Compound; Space group; System; Theory; Result
NiTc3O8; R-3m; -; r²SCAN+U+rVV10; "shear modulus of elasticity 48 GPa; Young's modulus 121 GPa"
Ga2S3; R-3m; (0001) surface; r²SCAN+rVV10; surface energy σ 0.1 J m-2